Relaxed structures from a DFT study of these cases:
- C on O's site with added H near the interface of amorphous Al2O3 on amorphous InGaZn4O7
- C on O's site near the interface of amorphous Al2O3 on amorphous InGaZn4O7

They can include metastable forms and reference structures, such as a clean host or a free molecule. Learned potentials proposed many of the starting structures, and made any amorphous part.

A periodic cell (Al52CGa11HIn11O154Zn44, charge -1), relaxed in r2SCAN:
274
Lattice="11 0 0 0 11 0 0 0 25.5228" pbc="T T T"
Al 3.617 1.36 0.046
Zn 3.554 4.401 0.056
Zn 0.545 1.331 0.207
O 5.506 3.892 0.179
O 8.555 7.751 0.178
Al 10.675 4.58 0.357
Zn 2.231 6.983 0.403
Zn 5.078 8.639 0.389
Ga 6.643 0.502 0.52
Zn 10.507 7.908 0.464
O 7.001 9.733 0.584
In 7.555 5.811 0.679
O 3.201 8.853 0.802
Zn 8.613 2.303 1.445
O 2.975 5.602 1.448
O 5.994 7.197 1.432
O 3.94 1.875 1.705
O 10.415 1.551 1.833
O 6.866 1.364 2.127
O 7.748 3.978 2.072
O 10.839 4.466 2.145
O 0.86 7.601 2.1
In 7.737 8.444 2.121
In 5.687 3.191 2.28
Zn 4.449 6.515 2.392
Zn 1.335 5.698 2.591
O 8.671 6.587 2.562
Zn 2.353 8.898 2.646
Zn 10.726 10.882 2.796
O 9.533 9.359 2.929
Ga 3.033 0.945 3.048
O 1.664 10.678 2.998
Zn 0.32 2.767 3.168
O 4.852 4.871 3.323
Zn 10.465 7.683 3.55
O 3.779 7.901 3.625
O 6.935 9.587 3.634
In 8.929 4.811 3.65
O 2.147 2.426 3.796
O 4.39 10.972 3.802
Zn 6.291 0.62 3.854
O 5.481 2.509 4.372
O 1.937 5.455 4.445
Zn 5.262 8.936 4.436
Ga 8.63 10.018 4.579
O 10.183 3.346 4.703
In 3.406 3.832 4.675
O 10.265 0.158 4.775
Zn 5.722 5.737 4.838
O 0.895 8.347 4.857
O 9.947 6.272 5.029
Zn 2.584 7.291 5.079
O 7.659 0.437 5.341
O 7.55 5.011 5.281
Zn 0.954 10.28 5.285
O 6.337 7.379 5.546
Zn 4.286 0.502 5.684
In 0.364 4.808 5.749
O 8.916 8.611 5.724
Zn 9.426 1.578 5.899
Ga 8.104 6.857 5.916
O 2.434 0.217 6.145
O 4.634 4.65 6.09
In 6.445 3.217 6.177
O 5.082 9.758 6.184
O 1.841 3.568 6.616
In 10.704 7.911 6.627
O 3.261 7.728 6.822
Zn 6.651 10.806 6.915
O 5.383 1.448 7.005
Zn 1.541 1.637 6.989
O 8.195 2.453 7.132
Zn 5.371 8.173 7.243
O 0.576 6.139 7.43
O 0.743 9.514 7.388
Zn 2.807 9.587 7.398
O 10.72 1.495 7.548
O 8.783 6.93 7.716
Zn 4.688 5.109 7.971
O 6.253 4.03 8.18
Zn 2.345 6.786 8.204
O 6.774 9.581 8.402
Zn 4.239 1.153 8.548
Zn 9.713 2.864 8.522
Ga 1.975 3.81 8.484
O 5.614 6.748 8.492
Zn 0.063 10.859 8.6
O 2.561 2.089 8.823
Zn 7.005 2.368 8.815
Zn 7.297 5.6 8.886
O 3.852 10.267 8.887
Zn 10.242 5.718 8.963
O 3.1 5.116 9.071
In 8.369 8.512 9.215
O 8.803 4.459 9.323
O 0.409 3.986 9.396
O 9.56 10.148 9.65
O 2.334 7.731 9.823
O 5.705 1.311 9.88
O 8.592 2.02 10.036
Zn 5.749 10.234 10.063
O 1.189 10.951 10.198
O 10.403 7.153 10.257
Zn 5.514 7.333 10.321
O 7.515 7.051 10.414
In 2.865 9.599 10.674
Ga 8.628 0.372 10.827
In 2.141 1.685 10.937
Ga 1.061 7.262 11.041
Ga 8.429 3.641 11.121
O 6.583 3.815 11.14
Zn 3.378 5.064 11.136
O 4.801 8.878 11.235
O 7.293 10.252 11.278
Ga 5.407 2.37 11.363
O 3.717 3.151 11.362
Zn 0.395 4.397 11.361
Zn 10.817 9.948 11.368
O 3.436 0.3 11.821
O 9.599 4.914 11.828
O 4.811 6.196 11.767
Zn 8.911 6.939 11.802
O 1.683 5.77 12.03
O 1.234 8.801 12.032
O 9.885 0.429 12.148
O 0.781 2.685 12.153
Zn 6.015 5.044 12.601
O 9.448 8.699 12.597
O 8.504 2.546 12.803
O 5.745 1.418 12.977
Zn 4.77 7.837 12.957
Zn 7.764 9.572 13.027
Ga 10.25 1.989 13.116
Al 4.179 0.55 13.376
O 8.152 6.354 13.627
Zn 0.031 8.603 13.674
Zn 9.703 5.29 13.79
O 3.051 7.536 13.876
Al 2.021 6.095 14.035
Ga 7.143 2.385 14.077
Zn 1.669 2.708 14.13
Zn 4.438 3.402 14.125
O 6.338 8.31 14.116
O 3.356 1.782 14.231
O 2.741 4.466 14.246
H 7.199 4.744 14.159
O 0.254 6.705 14.234
C 6.304 4.114 14.302
O 4.236 10.01 14.329
O 0.31 1.262 14.387
O 10.534 3.726 14.385
O 7.249 10.597 14.631
O 1.26 9.627 14.828
Al 2.884 8.932 14.933
Al 7.607 7.326 14.987
Al 5.788 9.762 15.253
Al 0.411 0.018 15.543
O 7.88 1.864 15.78
O 9.048 7.886 15.891
Al 8.159 0.168 15.995
O 1.825 6.034 16.009
O 9.765 10.456 15.976
Al 10.771 3.801 16.104
Al 5.898 4.806 16.113
O 4.359 5.751 16.076
Al 0.192 6.739 16.06
O 4.529 3.292 16.242
Al 2.972 4.472 16.178
O 1.505 3.283 16.269
O 6.912 6.387 16.305
O 5.334 0.183 16.553
O 10.093 5.446 16.578
O 3.197 8.458 16.594
O 6.29 8.891 16.718
O 0.958 0.547 17.049
Al 9.768 9.006 16.997
Al 4.831 1.8 17.11
O 7.383 4.162 17.076
O 0.354 8.213 17.086
O 9.888 2.889 17.255
Al 1.625 2.026 17.538
Al 7.986 2.542 17.507
Al 8.517 5.426 17.532
Al 3.519 6.52 17.456
O 7.746 10.956 17.738
Al 6.435 7.479 17.836
Al 1.941 8.691 17.824
O 3.287 1.547 17.966
O 3.048 4.771 17.974
Al 6.066 10.248 17.974
O 6.174 2.299 18.216
O 5.034 6.585 18.487
O 7.787 6.631 18.635
O 2.433 7.25 18.655
O 9.52 9.444 18.704
O 2.198 10.056 18.867
O 1.104 2.947 18.954
O 8.798 1.9 19.081
Al 10.201 3.097 19.099
O 9.192 4.604 19.097
O 6.019 8.842 19.117
Al 8.939 0.141 19.248
O 5.071 0.121 19.335
Al 3.316 0.358 19.269
Al 2.508 4.196 19.517
Al 5.755 3.091 19.715
O 3.953 3.111 20.122
O 6.46 4.683 20.078
O 1.133 5.321 20.087
Al 5.202 5.925 20.113
Al 10.017 8.502 20.095
Al 8.204 5.628 20.166
O 0.739 8.422 20.209
O 10.681 0.268 20.294
Al 2.023 6.984 20.356
O 9.382 6.981 20.507
Al 1.18 10.158 20.453
Al 5.053 8.643 20.588
O 7.763 10.822 20.577
O 3.573 5.584 20.664
Al 6.101 0.335 20.842
O 2.454 0.428 20.823
O 10.513 3.051 20.954
O 3.324 8.344 21.008
O 5.918 2.057 21.151
O 5.858 7.157 21.221
Al 0.55 4.388 21.432
Al 10.738 1.453 21.682
O 9.515 9.194 21.668
O 5.313 9.99 21.679
Al 4.285 2.624 21.854
O 8.356 5.555 22.046
O 2.164 3.783 22.052
O 1.834 6.653 22.165
Al 9.031 7.301 22.216
Al 8.406 10.497 22.248
O 0.952 10.08 22.402
O 9.235 1.142 22.548
Al 3.276 5.338 22.523
Al 2.35 0.329 22.612
O 3.969 1.154 22.795
O 4.71 4.08 22.827
Al 2.98 8.072 22.776
O 1.064 1.631 22.948
O 6.845 0.319 23.039
O 10.773 4.828 22.981
O 7.632 7.941 23.027
Al 5.973 7.219 23.104
O 4.21 6.823 23.192
O 10.435 7.503 23.307
O 7.543 3.38 23.413
Al 8.944 4.585 23.356
Al 10.616 9.318 23.403
Al 5.077 10.571 23.401
O 3.265 9.848 23.508
Al 7.899 1.664 23.575
Al 0.818 6.364 23.681
Al 1.638 3.272 23.78
O 8.967 9.955 23.919
Al 6.031 4.218 24.014
O 2.269 5.095 24.105
O 5.75 8.866 24.109
O 6.535 5.878 24.226
O 1.938 7.871 24.253
Al 7.699 8.895 24.569
O 3.02 2.748 24.762
Al 2.119 9.576 25.028
O 5.045 0.416 25.102
O 0.39 3.163 25.116
O 9.065 4.73 25.139
O 0.294 9.544 25.12
O 8.02 1.483 25.299
O 0.333 6.148 25.447
O 2.171 0.334 25.488

A periodic cell (Al52CGa11HIn11O154Zn44, net moment 1 μB), relaxed in r2SCAN:
274
Lattice="11 0 0 0 11 0 0 0 25.5228" pbc="T T T"
Al 3.633 1.363 0.046
Zn 3.571 4.399 0.052
Zn 0.555 1.327 0.197
O 5.521 3.891 0.177
O 8.568 7.757 0.184
Al 10.689 4.578 0.355
Zn 2.256 6.978 0.389
Zn 10.523 7.906 0.436
Zn 5.094 8.646 0.394
Ga 6.657 0.507 0.52
O 7.015 9.738 0.593
In 7.568 5.819 0.674
O 3.216 8.852 0.802
Zn 8.624 2.314 1.431
O 2.992 5.601 1.445
O 6.013 7.201 1.439
O 3.952 1.881 1.706
O 10.423 1.551 1.827
O 6.882 1.37 2.127
O 7.753 3.987 2.065
O 10.846 4.467 2.144
O 0.872 7.602 2.081
In 7.746 8.451 2.129
In 5.697 3.191 2.277
Zn 4.465 6.513 2.384
Zn 1.347 5.696 2.572
O 8.697 6.597 2.57
Zn 2.356 8.895 2.634
Zn 10.708 10.889 2.792
Ga 3.039 0.944 3.036
O 9.534 9.356 2.962
O 1.66 10.675 3.026
Zn 0.324 2.768 3.162
O 4.861 4.867 3.321
Zn 10.47 7.663 3.506
In 8.928 4.81 3.643
O 3.787 7.898 3.616
O 6.948 9.583 3.658
Zn 6.312 0.612 3.842
O 2.149 2.421 3.792
O 4.401 10.967 3.785
O 5.476 2.496 4.38
O 1.936 5.452 4.434
Zn 5.25 8.954 4.423
Ga 8.644 10.009 4.612
O 10.179 3.352 4.698
In 3.411 3.832 4.656
O 10.273 0.16 4.789
Zn 5.724 5.741 4.835
O 0.914 8.356 4.818
O 9.937 6.298 5.035
Zn 2.595 7.28 5.059
Zn 1.01 10.303 5.195
O 7.549 5.002 5.276
O 7.663 0.438 5.355
O 6.346 7.381 5.542
Zn 4.299 0.543 5.653
In 0.359 4.815 5.73
O 8.904 8.634 5.817
Zn 9.419 1.579 5.907
Ga 8.112 6.847 5.914
O 2.447 0.241 6.126
O 4.631 4.647 6.084
In 6.443 3.223 6.176
O 5.031 9.759 6.185
O 1.817 3.563 6.609
In 10.747 7.936 6.573
O 3.257 7.707 6.809
Zn 6.624 10.797 6.895
O 5.384 1.451 7.014
Zn 1.511 1.632 6.964
O 8.194 2.469 7.15
Zn 5.357 8.147 7.212
Zn 2.855 9.597 7.338
O 0.559 6.154 7.409
O 0.79 9.497 7.396
O 10.704 1.491 7.563
O 8.716 6.846 7.732
Zn 4.665 5.102 7.963
O 6.233 4.024 8.194
Zn 2.324 6.799 8.196
O 6.744 9.578 8.383
Zn 4.216 1.156 8.534
Ga 1.941 3.803 8.468
O 5.583 6.743 8.489
Zn 9.688 2.853 8.55
Zn 0.05 10.834 8.561
O 2.54 2.091 8.827
Zn 6.984 2.354 8.81
Zn 7.278 5.591 8.863
Zn 10.203 5.706 8.896
O 3.841 10.267 8.884
O 3.066 5.107 9.056
In 8.328 8.485 9.139
O 0.369 3.998 9.376
O 8.772 4.447 9.393
O 9.537 10.11 9.633
O 2.345 7.695 9.848
O 5.684 1.302 9.881
Zn 5.7 10.208 10.034
O 8.564 2.004 10.072
O 10.406 7.136 10.202
O 1.166 10.952 10.181
Zn 5.482 7.315 10.317
O 7.487 7.052 10.4
In 2.842 9.585 10.647
Ga 8.561 0.321 10.778
In 2.12 1.684 10.927
Ga 1.041 7.239 11.03
Zn 3.303 5.063 11.089
Ga 8.375 3.652 11.152
O 6.53 3.793 11.207
O 4.767 8.859 11.234
Zn 0.311 4.384 11.337
Zn 10.823 9.969 11.296
O 7.233 10.219 11.265
Ga 5.362 2.332 11.366
O 3.68 3.149 11.391
Zn 8.957 6.911 11.663
O 3.417 0.284 11.791
O 4.734 6.187 11.75
O 9.528 4.973 11.885
O 1.617 5.741 12.031
O 1.151 8.791 12.011
O 0.658 2.636 12.073
O 9.751 0.281 12.182
Zn 5.768 4.95 12.632
O 9.311 8.475 12.749
O 8.499 2.565 12.834
O 5.664 1.437 13.025
Ga 10.199 1.867 13.048
Zn 4.756 7.842 12.953
Zn 7.728 9.561 13.01
Al 4.103 0.52 13.374
Zn 10.984 8.618 13.667
Zn 9.85 5.35 13.797
O 3.034 7.536 13.86
Al 2.02 6.089 14.037
O 8.091 6.158 13.956
Ga 7.134 2.409 14.108
Zn 1.549 2.754 14.132
Zn 4.343 3.258 14.083
H 7.479 5.39 14.127
O 6.329 8.301 14.124
O 3.19 1.713 14.2
O 2.743 4.461 14.233
C 6.228 4.115 14.293
O 0.263 6.727 14.264
O 4.227 9.999 14.331
O 0.235 1.244 14.364
O 10.647 3.774 14.411
O 7.252 10.598 14.627
O 1.248 9.624 14.797
Al 2.87 8.923 14.931
Al 7.565 7.441 15.136
Al 5.781 9.784 15.263
Al 0.416 0.017 15.529
O 7.875 1.872 15.782
O 9.067 7.897 15.943
Al 8.167 0.171 15.994
O 1.849 6.03 16.008
O 9.774 10.462 15.986
O 4.596 3.263 16.14
Al 10.81 3.832 16.137
Al 5.953 4.862 16.12
O 4.376 5.733 16.073
Al 0.23 6.757 16.097
Al 2.989 4.474 16.156
O 1.539 3.284 16.28
O 6.866 6.433 16.372
O 5.351 0.176 16.554
O 10.139 5.471 16.63
O 3.218 8.462 16.586
O 6.369 8.901 16.706
O 0.997 0.545 17.02
O 7.44 4.193 17.048
Al 9.801 9.03 17.025
Al 4.872 1.801 17.105
O 0.39 8.241 17.095
O 9.907 2.904 17.259
Al 1.655 2.019 17.534
Al 8.014 2.562 17.508
Al 3.549 6.498 17.468
Al 8.575 5.427 17.589
O 7.767 10.978 17.742
Al 1.982 8.699 17.838
Al 6.449 7.492 17.881
O 3.326 1.566 17.952
O 3.097 4.737 17.961
Al 6.101 10.264 17.984
O 6.195 2.345 18.197
O 5.048 6.582 18.505
O 2.453 7.237 18.647
O 7.813 6.637 18.665
O 9.532 9.452 18.723
O 2.248 10.072 18.865
O 1.127 2.935 18.95
O 8.814 1.91 19.084
Al 10.227 3.091 19.114
O 9.213 4.601 19.128
O 6.011 8.853 19.109
O 5.115 0.155 19.335
Al 8.962 0.152 19.261
Al 3.357 0.383 19.275
Al 2.533 4.185 19.516
Al 5.777 3.095 19.723
O 3.974 3.102 20.124
O 6.482 4.686 20.088
O 1.157 5.314 20.074
Al 5.22 5.923 20.131
Al 10.042 8.504 20.107
Al 8.223 5.632 20.197
O 0.767 8.432 20.185
O 10.704 0.278 20.289
Al 2.041 6.98 20.353
Al 1.209 10.169 20.446
O 9.419 6.978 20.525
Al 5.059 8.645 20.594
O 7.783 10.818 20.58
O 3.589 5.579 20.664
O 2.478 0.443 20.82
Al 6.129 0.344 20.869
O 10.541 3.051 20.959
O 3.334 8.342 21.004
O 5.945 2.069 21.159
O 5.877 7.166 21.222
Al 0.572 4.394 21.432
Al 10.761 1.453 21.689
O 9.543 9.199 21.676
O 5.318 9.994 21.677
Al 4.306 2.628 21.861
O 2.182 3.784 22.053
O 8.365 5.566 22.062
O 1.842 6.652 22.16
Al 9.05 7.307 22.23
Al 8.426 10.496 22.253
O 0.974 10.084 22.39
O 9.252 1.144 22.546
Al 3.292 5.339 22.526
Al 2.372 0.332 22.61
O 3.991 1.155 22.795
O 4.728 4.087 22.827
Al 2.989 8.076 22.774
O 6.857 0.324 23.023
O 1.084 1.628 22.955
O 10.787 4.835 22.977
O 7.647 7.953 23.029
Al 5.988 7.227 23.109
O 4.222 6.83 23.186
O 10.451 7.511 23.322
O 7.559 3.385 23.411
Al 8.963 4.586 23.36
Al 10.635 9.329 23.401
Al 5.088 10.572 23.404
O 3.278 9.853 23.509
Al 7.912 1.669 23.568
Al 0.832 6.364 23.68
Al 1.655 3.272 23.78
O 8.983 9.962 23.924
Al 6.048 4.224 24.015
O 2.286 5.098 24.105
O 5.765 8.874 24.113
O 6.545 5.886 24.231
O 1.95 7.875 24.25
Al 7.714 8.902 24.574
O 3.036 2.748 24.758
Al 2.136 9.58 25.03
O 5.06 0.418 25.103
O 0.404 3.162 25.113
O 9.079 4.732 25.142
O 0.312 9.556 25.116
O 8.03 1.485 25.292
O 0.351 6.144 25.445
O 2.19 0.334 25.51

A periodic cell (Al52CGa11HIn11O154Zn44, net moment 1 μB), relaxed in r2SCAN:
274
Lattice="11 0 0 0 11 0 0 0 25.5228" pbc="T T T"
O 2.17 0.327 0.002
Al 3.611 1.36 0.053
Zn 3.554 4.397 0.052
Zn 0.538 1.326 0.198
O 5.507 3.896 0.181
O 8.544 7.751 0.184
Al 10.669 4.578 0.36
Zn 2.24 6.969 0.385
Zn 10.502 7.904 0.439
Zn 5.074 8.644 0.397
Ga 6.641 0.508 0.513
O 6.994 9.737 0.596
In 7.544 5.817 0.673
O 3.195 8.844 0.803
Zn 8.612 2.319 1.43
O 6 7.2 1.443
O 2.979 5.598 1.451
O 3.936 1.891 1.709
O 10.413 1.561 1.837
O 6.866 1.379 2.12
O 7.743 3.991 2.076
O 0.859 7.601 2.086
In 7.734 8.451 2.129
O 10.832 4.471 2.153
In 5.682 3.195 2.278
Zn 4.45 6.513 2.387
Zn 1.336 5.701 2.58
O 8.691 6.607 2.584
Zn 2.341 8.895 2.635
Zn 10.714 10.894 2.789
O 9.528 9.369 2.948
Ga 3.034 0.952 3.045
O 1.661 10.68 3.033
Zn 0.325 2.773 3.17
O 4.864 4.875 3.333
Zn 10.464 7.679 3.516
In 8.938 4.816 3.643
O 3.78 7.903 3.615
O 6.941 9.583 3.661
Zn 6.315 0.605 3.823
O 2.15 2.432 3.809
O 4.404 10.97 3.775
O 5.451 2.491 4.397
O 1.936 5.458 4.442
Zn 5.226 8.979 4.418
Ga 8.649 10.024 4.597
O 10.192 3.362 4.717
In 3.417 3.847 4.67
O 10.282 0.167 4.784
Zn 5.731 5.761 4.84
O 0.917 8.368 4.82
O 9.943 6.303 5.044
Zn 2.593 7.29 5.064
Zn 1.023 10.321 5.216
O 7.664 0.451 5.337
O 7.554 5.008 5.276
O 6.363 7.398 5.548
Zn 4.329 0.606 5.636
In 0.369 4.831 5.752
O 8.928 8.651 5.794
Zn 9.443 1.586 5.889
Ga 8.136 6.872 5.897
O 2.478 0.286 6.108
O 4.651 4.657 6.096
In 6.459 3.242 6.168
O 4.998 9.782 6.184
In 10.763 7.969 6.589
O 1.845 3.606 6.651
O 3.284 7.709 6.805
Zn 6.623 10.801 6.869
O 5.416 1.471 7.033
Zn 1.557 1.672 6.96
O 8.213 2.457 7.142
Zn 5.377 8.158 7.21
Zn 2.929 9.627 7.302
O 0.585 6.185 7.421
O 0.841 9.535 7.365
O 10.746 1.502 7.546
O 8.736 6.895 7.718
Zn 4.689 5.104 7.978
O 6.268 4.034 8.207
Zn 2.378 6.793 8.2
O 6.709 9.583 8.351
Zn 9.751 2.868 8.498
Ga 1.99 3.827 8.518
O 5.597 6.755 8.5
Zn 4.266 1.185 8.567
Zn 0.127 10.855 8.565
O 2.577 2.102 8.848
Zn 7.007 2.33 8.759
Zn 7.314 5.639 8.767
Zn 10.283 5.761 8.929
O 3.841 10.305 8.901
O 3.126 5.117 9.119
In 8.275 8.499 9.139
O 8.832 4.488 9.246
O 0.413 4.01 9.415
O 9.538 10.112 9.521
O 2.33 7.701 9.833
O 5.754 1.345 9.907
Zn 5.655 10.196 10.034
O 8.625 2.046 10.087
O 1.131 10.951 10.238
O 10.423 7.128 10.29
O 7.526 7.011 10.376
Zn 5.519 7.254 10.365
Ga 8.539 0.3 10.639
In 2.819 9.573 10.648
In 2.199 1.663 10.934
Ga 8.459 3.768 10.956
Ga 1.088 7.206 11.063
Zn 3.487 5.071 11.197
O 4.751 8.818 11.212
Zn 10.723 9.791 11.238
O 7.271 10.133 11.156
Ga 5.486 2.392 11.415
O 3.772 3.142 11.426
O 6.691 3.818 11.355
Zn 0.413 4.364 11.39
Zn 8.913 6.934 11.74
O 3.467 0.248 11.762
O 9.605 4.881 11.86
O 4.937 6.138 11.886
O 1.708 5.727 12.046
O 1.181 8.778 12.017
O 9.683 0.22 12.075
O 0.729 2.591 12.103
O 9.392 8.614 12.638
Zn 6.339 5.198 12.833
Ga 10.326 1.65 12.916
O 5.774 1.294 12.953
Zn 4.753 7.838 12.958
Zn 7.743 9.618 12.989
O 8.674 2.535 13.212
Al 4.154 0.514 13.339
O 7.964 6.255 13.572
Zn 0.01 8.619 13.672
H 9.154 3.179 13.838
Zn 9.691 5.438 13.807
Zn 4.298 3.395 13.885
O 3.025 7.542 13.865
Al 2.011 6.092 14.047
O 3.25 1.755 14.09
O 6.346 8.373 14.08
Ga 7.009 2.23 14.225
Zn 1.567 2.702 14.186
O 2.664 4.442 14.233
O 0.237 6.716 14.245
C 6.143 3.943 14.335
O 4.219 10.01 14.332
O 0.236 1.237 14.388
O 10.452 3.851 14.464
O 7.246 10.672 14.62
O 1.242 9.636 14.812
Al 2.868 8.934 14.933
Al 7.559 7.336 14.954
Al 5.784 9.797 15.246
Al 0.382 10.998 15.562
O 9.031 7.876 15.821
O 7.847 1.846 15.892
O 4.347 5.716 16.045
O 1.838 6.035 16.001
O 9.74 10.436 15.994
Al 8.139 0.152 16.054
Al 2.999 4.428 16.148
Al 5.937 4.843 16.074
Al 0.221 6.751 16.081
O 4.51 3.246 16.164
Al 10.765 3.861 16.165
O 1.485 3.273 16.259
O 6.832 6.435 16.257
O 5.334 0.195 16.548
O 3.179 8.456 16.587
O 10.133 5.501 16.68
O 6.296 8.911 16.699
O 0.943 0.561 17.042
Al 9.73 8.968 16.991
Al 4.834 1.809 17.113
O 7.403 4.211 17.074
O 0.345 8.231 17.075
O 9.87 2.943 17.294
Al 3.5 6.486 17.433
Al 1.62 2.028 17.544
Al 7.969 2.582 17.552
Al 8.575 5.401 17.614
Al 6.411 7.471 17.807
Al 1.938 8.683 17.834
O 7.724 10.914 17.78
O 3.044 4.731 17.949
O 3.284 1.552 17.961
Al 6.043 10.239 17.981
O 6.161 2.343 18.221
O 5.019 6.555 18.458
O 7.777 6.633 18.617
O 2.418 7.223 18.64
O 9.507 9.418 18.7
O 2.199 10.057 18.862
O 1.095 2.941 18.957
O 8.79 1.883 19.087
Al 10.194 3.08 19.134
O 5.962 8.823 19.095
O 9.168 4.588 19.167
O 5.07 0.134 19.334
Al 8.924 0.12 19.258
Al 3.312 0.364 19.271
Al 2.499 4.189 19.509
Al 5.735 3.103 19.734
O 3.937 3.109 20.129
O 6.444 4.695 20.093
O 1.123 5.306 20.085
Al 5.183 5.935 20.1
Al 10.008 8.496 20.1
Al 8.164 5.638 20.2
O 0.732 8.412 20.192
O 10.671 0.254 20.291
Al 2.015 6.972 20.35
Al 1.176 10.15 20.448
O 9.348 6.986 20.514
Al 5.031 8.647 20.589
O 7.749 10.803 20.588
O 3.558 5.585 20.655
O 2.443 0.429 20.82
Al 6.093 0.339 20.852
O 10.519 3.031 20.971
O 3.303 8.343 21.002
O 5.905 2.062 21.16
O 5.846 7.161 21.213
Al 0.548 4.377 21.438
Al 10.736 1.43 21.693
O 9.518 9.192 21.678
O 5.294 9.992 21.679
Al 4.264 2.626 21.864
O 2.163 3.774 22.061
O 8.34 5.564 22.07
O 1.82 6.647 22.162
Al 9.019 7.305 22.228
Al 8.393 10.484 22.257
O 0.947 10.073 22.393
O 9.226 1.13 22.548
Al 3.269 5.339 22.523
Al 2.345 0.323 22.609
O 3.959 1.151 22.799
O 4.702 4.085 22.83
Al 2.962 8.074 22.772
O 6.832 0.318 23.042
O 1.058 1.617 22.963
O 10.767 4.825 22.982
O 7.616 7.956 23.024
Al 5.96 7.225 23.102
O 4.197 6.83 23.184
O 10.423 7.501 23.319
O 7.538 3.381 23.413
Al 8.942 4.582 23.362
Al 10.608 9.32 23.401
Al 5.065 10.572 23.405
O 3.253 9.85 23.513
Al 7.891 1.664 23.57
Al 0.808 6.36 23.68
Al 1.632 3.268 23.786
O 8.959 9.952 23.928
Al 6.027 4.223 24.012
O 2.265 5.096 24.109
O 5.739 8.87 24.117
O 6.52 5.886 24.229
O 1.925 7.872 24.251
Al 7.686 8.897 24.575
O 3.013 2.744 24.766
Al 2.113 9.575 25.033
O 5.038 0.418 25.108
O 0.383 3.161 25.121
O 9.058 4.728 25.147
O 0.289 9.552 25.117
O 8.02 1.485 25.295
O 0.33 6.143 25.448
